Simulation summary

When Ti3Fe2Al3 in P4/mmm, no. 123 is calculated with DFT (PBE), the energy of formation is -0.41 eV/atom.